* tetragonal WPt$_{6}$Sn (No. 123): hybrid DFT (HSE06) formation energy per atom -0.3 eV atom⁻¹
* tetragonal ScHgIn$_{2}$ (No. 123): MACE-MPA-0 (machine-learned potential) formation energy per atom -0.3 eV atom⁻¹
* monoclinic Hf$_{3}$ZrS$_{6}$Se$_{2}$ (No. 12): TM (remark: doubtful: it includes the strain energy of another functional's geometry) formation energy per atom -1.6 eV atom⁻¹
* rhombohedral PbSrSbBr (No. 160): r²SCAN+rVV10 formation energy per atom -1.3 eV atom⁻¹
* orthorhombic CsRbCd$_{2}$SbAs (No. 38): hybrid DFT (HSE06) formation energy per atom -0.5 eV atom⁻¹
* monoclinic BaTa$_{2}$Sb$_{2}$O$_{11}$ (No. 8): vdW-DF-cx (remark: doubtful: it includes the strain energy of another functional's geometry) formation energy per atom -2.2 eV atom⁻¹
* monoclinic LaY$_{2}$Co$_{4}$Pb$_{2}$ (No. 12): DFT-PBEsol formation energy per atom -0.2 eV atom⁻¹
* monoclinic In$_{2}$SnSe$_{3}$ (No. 11): rev-vdW-DF2 formation energy per atom -0.4 eV atom⁻¹
* tetragonal Hf$_{2}$MnCdC (No. 123): hybrid DFT (HSE06) (remark: doubtful: it includes the strain energy of another functional's geometry) formation energy per atom 0.0 eV atom⁻¹
* cubic Ta$_{3}$Fe (No. 223): PET-OMat-S (machine-learned potential) formation energy per atom 0.0 eV atom⁻¹
* tetragonal Pb$_{2}$ZnSeTe$_{2}$ (No. 139): PET-OMat-S (machine-learned potential) formation energy per atom -0.3 eV atom⁻¹
* orthorhombic SrCa$_{2}$WN$_{4}$ (No. 31): vdW-DF2 formation energy per atom -1.6 eV atom⁻¹
* cubic Fe$_{6}$PtPd (No. 225): MS2 formation energy per atom 0.0 eV atom⁻¹
* monoclinic LiIn$_{2}$Se$_{3}$I (No. 8): PET-OMAD-S (machine-learned potential) formation energy per atom -0.7 eV atom⁻¹
* monoclinic RhCu$_{5}$ (No. 12): RPA@r²SCAN formation energy per atom 0.0 eV atom⁻¹
* Cd2Ga2Sn3 (P-1): DFT-PBEsol formation energy per atom 0.1 eV atom⁻¹